First-principles data

the reaction Ru(Me-amd)2(CO)2* → Ru(Me-amd)2(CO)* + CO* on Al-terminated RuAl(100) precovered with 22.3 Ru per nm² (1.61 nm² cell, Me-amd: N,N'-dimethylacetamidinate) was studied in optB88-vdW//rev-vdW-DF2 (remark: the same calculation in rev-vdW-DF2 missed its lab check on clean surfaces' barriers; the program warned about an electronic state; the search may have missed a lower arrangement of the layer; it binds differently on the clean surface), where its TS energy shift, covered minus clean surface, gas-referenced equals -4.81 eV. The reaction Hf* + 4 F* + HNMe2(g) → Hf vacancy + HfF3(NMe2)(g) + HF(g) at a top Hf atom (originally bonded to 6 F; already out on the surface, 6.3 Å from its lattice site) on fluorinated monoclinic HfO2(-111), with 18.3 F per nm² (in a rebuilt form of the surface, 1.31 nm² cell) was studied in ωB97M-V//r2SCAN+rVV10 (remark: r2SCAN+rVV10 missed its lab check on which materials etch; the surface has many rebuilt forms, and lower ones may exist; the surface is metastable, as it has a lower form), where its overall reaction energy per atom removed equals 3.69 eV. Within optB88-vdW//rev-vdW-DF2, SiHOCH(CH₃)₂* on TiSi₂(131) (C54 phase, Si/Ti termination, cell with a < b < c) (remark: the same calculation in rev-vdW-DF2 missed its lab check) is found to have a formation energy ΔE_f with respect to gaseous CH₄, H₂O, SiH₄ and H₂ of -0.46 eV. Cl at the Σ3 (112)[1-10] symmetric tilt grain boundary (coherent twin) in bcc W (substituting for W, 8.13 solute atoms per nm²) was studied in PBEsol + Landauer transport (remark: the same calculation in r2SCAN missed its lab check on pure metals' clean boundaries; the solute changed the boundary's structure; may not be converged), where its Δγ_GB (specific resistance change from the clean GB) equals 1 fΩ m², its RA product equals 1.97 fΩ m², its mean electron reflection probability equals 64.5 % and its area-normalized Landauer conductance equals 0.3278 ×10¹⁵ S/m². Within r2SCAN+rVV10, the band of the O-H stretch of weakly hydrogen-bonded OH bonded to Si (the lower in wavenumber of 2 such; one mode per cell) at the reacting site before the step O-SiMe3* + ZrCl4 → O-ZrCl3* + SiMe3Cl (earlier: SiMe3(NMe2) binds at O-H and loses NMe2 as HNMe2) on (101) surface of α-cristobalite SiO₂ with 4.9 Q³ silanols/nm² (cell area 1.6 nm²) (remark: not checked against measurements) is found to have an IR intensity per cell with the field normal to the surface of 15 km/mol. Within r2SCAN with a full core hole, an O atom (neighbours Zn at 2.05 Å (which has 5 O), In at 2.09 Å (6 O), Zn at 2.10 Å (5 O), In at 2.13 Å (6 O)) in indium zinc oxide (amorphous, 2 In per 1 Zn) (pristine structure from quench run 1, 1 eV line broadening, absolute energy scale set by the measured peak of ZnO) (remark: such values missed their lab check; a learned potential made the glass) is found to have an oxygen K-edge XAS onset (0.25 Mb cross-section threshold) of 531.70 eV, an E_centroid (O K-edge XAS, 528–548 eV) of 538.35 eV, a 1st peak energy in O K-XANES (of 3 peaks) of 533.5 eV, an E_peak (O K-edge XAS, 2nd of 3 peaks) of 535.6 eV and an energy of the 3rd of 3 absorption maxima at the oxygen K edge of 539.8 eV. Within hybrid DFT (HSE06), a vacancy of Si next to interstitial H in beta-Si3N4 (space group P63/m) (net spin 0 μB at charge -1 and 1 μB at charge -2, in a metastable form at charge -2) (remark: one charge is never the lowest (negative U)) is found to have a mass-weighted displacement ΔQ between charge states -1 and -2 of 3.91 amu^½ Å and a max. atomic displacement, -1/-2 of 0.87 Å. Within HSE06 on r2SCAN geometries, an ordered alloy formed by replacing 1 out of every 16 Ge atoms with As in Ge (germanium) (space group #227) (cell formula Ge₁₅As, SG F-43m, charge 0, tensile axis [111], other σ_ij = 0) (remark: on a coarse k-mesh that may miss the band edges) is found to have a band gap at the r2SCAN peak stress (highest occupied to lowest unoccupied level, zero if the solute adds carriers) of 0.00 eV. A Zn atom (bonded to 4 O at 1.94 to 2.08 Å) in indium zinc oxide (amorphous, 1 In per 2 Zn) (defect-free quenched configuration #7) was studied in r2SCAN with semicore states (remark: such values missed their lab check; a learned potential made the glass), where its ⁶⁷Zn quadrupolar coupling constant C_Q equals 17.7 MHz. Within PBEsol on r2SCAN geometries, Si migration by the vacancy mechanism in ZrC (space group Fm-3m) (on C's site, paired with a vacancy of C) (remark: not checked against measurements) is found to have a binding energy of the solute–vacancy pair (positive values mean binding) of 0.13 eV. A Ga atom (bonded to 3 O and 1 H; to 4 O without the defect; 1.73 Å from the defect) at an O vacancy holding two H (charge 0; as two H on metals; the missing O was bonded to 3 Ga; nearest metals Ga at 1.8 Å, Ga at 2.1 Å, Ga at 2.2 Å, Zn at 3.4 Å and Ga at 3.5 Å) in gallium zinc oxide (amorphous, 2 Ga per 1 Zn) was studied in LAK on r2SCAN geometries (remark: such values missed their lab check; a learned potential made the glass), where its ⁷¹Ga NMR quadrupolar coupling parameter C_Q equals 28.0 MHz. Within rev-vdW-DF2 with HSE06 band edges, Au_{Al} in luzonite Ga₀.₇₅Al₀.₂₅As (ordered alloy, elemental reference states for all atomic chemical potentials) (remark: not checked against measurements) is found to have a defect formation energy at mid-gap of 2.40 eV and a favoured charge state with the Fermi energy at the middle of the band gap of -1 e. An O atom (bonded to H and C, and to Zr of the surface; donating an H bond to O) of intact adsorbed EtCOOH on bare monoclinic ZrO2(-111) (coverage 0.75 per nm²) was studied in r2SCAN ΔSCF on r2SCAN+rVV10 geometries (remark: its lab check passed, but had no case like this; at best metastable, as a reacted form is lower; a bond of the surface opens), where its binding energy E_b of the oxygen 1s level with respect to the vacuum level of the surface without adsorbates (calibrated to one measured line) equals 537.56 eV, its XPS chemical shift of O 1s from the substrate component equals 2.41 eV, its initial-state part of BE(O 1s) − BE(substrate O 1s) equals 1.24 eV and its relaxation contribution to the O 1s chemical shift with respect to the substrate peak equals 1.17 eV. A Ga atom (bonded to 4 O at 1.83 to 1.87 Å) (the lower in coupling of 2 such) in amorphous In-Ga oxide (In:Ga = 1:2) (defect-free, quenched sample 7) was studied in r2SCAN with semicore states (remark: such values missed their lab check; a learned potential made the glass), where its ⁷¹Ga NMR quadrupolar coupling parameter C_Q equals 11.4 MHz. Within binary-encounter-Bethe (BEB) theory on G0W0 levels//ωB97X-D3(BJ), gaseous Hf(NEt2)2 (name: bis(diethylamido)hafnium) (remark: not checked against measurements) is found to have a Maxwellian-averaged ionization rate coefficient at an electron temperature of 2 eV of 3.8e-15 m³/s, a Maxwellian-averaged ionization rate coefficient at an electron temperature of 3 eV of 1.7e-14 m³/s, a Maxwellian-averaged ionization rate coefficient at an electron temperature of 5 eV of 7.2e-14 m³/s and a Maxwellian-averaged ionization rate coefficient at an electron temperature of 10 eV of 2.9e-13 m³/s. the Cl-loss channel forming GeCl₂(OSiH₃)⁻ in DEA to gaseous GeCl₃(OSiH₃) was studied in CCSD(T)//ωB97X-D3(BJ) (remark: not checked against measurements), where its thermodynamic threshold energy at 0 K equals 0.20 eV.